a shorted capacitor of tetragonal (P4mm) KNbO3 (001) between SrO-ended SrNbO3(001) electrodes, 17 cation planes thick, ending in NbO2, cubic perovskite SrNbO3 strained to fit the film, abrupt single-domain model
functional: PBEsol with a finer k-mesh on r2SCAN+rVV10 geometries
remark: the same calculation in HSE06 missed its lab check; sensitive to the k-mesh; carriers spilled into the film in r2SCAN+rVV10, so barriers and fields reflect a pinned band edge, not the interface; rough, as the potential in the film isn't linear
Schottky barrier for electrons Φ_Bn (P away from the contact): -0.42 eV
conduction-band offset from the electrode Fermi level (P toward the interface): -0.39 eV
hole Schottky barrier height with polarization pointing away from the interface: 1.95 eV
hole SBH at the interface on the head side of the polarization vector: 1.91 eV

Hf(NH2)(a) → Hf(a) + NH2(a) on the (100) face of HfN exposing both Hf and N
functional: r2SCAN+rVV10//rev-vdW-DF2
remark: this method puts whole depositions too far uphill; the program warned about an electronic state
reaction energy for separately adsorbed reactants and products: 0.98 eV

AlN(10-10) surface with each top-layer Al capped by one NH2 and each top-layer N by one H, band of the Hf-Cl stretch of Cl bonded to Hf (one mode per cell) at the reacting site after the step N-H* + HfCl4 → N-HfCl3* + HCl, lateral cell size 0.9 nm²
functional: rev-vdW-DF2
remark: the product may have lower forms
average interatomic distance in the bonds that stretch: 2.362 Å

Y_Hf at the 180° domain wall on (100) in polar orthorhombic HfO2 (space group Pca2_1), DW type: tetragonal pattern conserved with no polar-layer offset, charge: -1, defect position in nonpolar parent cell: (0, 0, 0), DW area per defect: 51 Å², DW motion: O stays in its cation tetrahedron
functional: r2SCAN+rVV10
remark: not checked against measurements; depends on the cell's width
clean-wall barrier for an equal wall area: 0.308 eV

indium zinc oxide (amorphous, 2 In per 1 Zn), O atom (bonded to 3 In and 1 Zn; 3.23 Å from the defect) at interstitial H (charge +1; as a hydroxyl; nearest metals Zn at 2.3 Å, In at 2.6 Å, In at 2.6 Å, Zn at 2.6 Å and In at 2.9 Å)
functional: DFT (r2SCAN)
remark: not checked against measurements; a learned potential made the glass; without the cell's charged background, about 0.2 eV higher per unit of positive charge; with the core hole its sign may differ
O 1s BE shift (initial state only) vs. mean O BE of the defect-free film: 0.75 eV
ΔE_B(O 1s, initial state) with respect to the same site in the defect-free cell: 0.04 eV

w-GaN:Y with Y at 16.7% of cation sites, fully relaxed, one Ga40Y8N48 SQS, uniform switching through the layered hexagonal (P6_3/mmc) structure
functional: DFT-LDA
remark: not checked against measurements
polarisation switching barrier: 344.4 meV per formula unit
ΔE(reversed − initial), same dopant site occupancy: 2.8 meV per formula unit

isolated system of one neutral chlorine atom and one neutral cadmium atom, most stable electronic state found, E = 0 for the dissociated atoms
functional: scalar-relativistic PBE0
remark: not checked against measurements
E_int at R = 0.25 Å: 8631.4 eV
E_int at R = 0.3 Å: 5758.9 eV
E_int at R = 0.35 Å: 3961.4 eV
E_int at R = 0.4 Å: 2769.0 eV
E_int at R = 0.5 Å: 1478.8 eV
E_int at R = 0.6 Å: 866.1 eV

reaction Mo((CH3)3CN)2(N(CH3)2)2* → Mo(CH3C(CH2)(CH3)N)((CH3)3CN)(N(CH3)2)2* + H* on Mo(110) precovered with 9.1 NH per nm², simulation cell of 1.75 nm² in the surface plane
functional: RPBE//rev-vdW-DF2
remark: the layer rearranges into a higher form than its reference, and a lower one may exist; getting through the layer probably has a higher barrier
TS energy vs. gas-phase reactant: 3.98 eV

reaction 2 Ru(dmbd)(CO)3(g) + 3 SiH3CH3(g) → Ru2Si3(s) + 15/2 C2H2(g) + 6 CO(g) + 23/2 H2(g), dmbd: 2,3-dimethylbutadiene
functional: optB88-vdW//rev-vdW-DF2
remark: this method missed its lab check, putting depositions too far uphill
reaction energy (electronic): 23.44 eV
Gibbs free energy change at 200 °C for gaseous reactants and products each at 1 bar: 8.03 eV
Gibbs free energy change at 300 °C for gaseous reactants and products each at 1 bar: 5.34 eV
Gibbs free energy change at 400 °C for gaseous reactants and products each at 1 bar: 2.63 eV

monoclinic (P21/c) Hf0.5Zr0.5O2 with Si on 18.8% of the cation sites, stress-free, one quasi-random Hf13Zr13Si6O64 cell
functional: DFT-LDA
remark: not checked against measurements; the monoclinic phase is strongly distorted
smallest pseudocubic lattice constant: 4.991 Å
intermediate pseudo-cubic cell parameter: 5.014 Å
length of the longest pseudocubic cell edge: 5.271 Å

subsurface B interstitial at the Al-terminated θ-CuAl2(001) surface, 1.4 B nm⁻², minimum-energy site for 2.15 Å ≤ depth ≤ 4.3 Å
functional: BEEF-vdW on rescaled rev-vdW-DF2 geometries
remark: the same calculation in rev-vdW-DF2 missed its lab check on pure metals
boron absorption energy (gas reference: BH3 minus 3/2 H2, negative for exothermic uptake): 0.19 eV
energy relative to the B adatom: 0.20 eV

isolated system of one neutral silicon atom and one neutral rhenium atom, most stable electronic state found, E = 0 for the dissociated atoms
functional: scalar-relativistic ωB97M-V
remark: not checked against measurements; lacks spin-orbit coupling, which matters here
E_int at R = 1.5 Å: 10.57 eV
E_int at R = 1.6 Å: 5.358 eV
E_int at R = 1.8 Å: -0.210 eV
E_int at R = 2 Å: -2.267 eV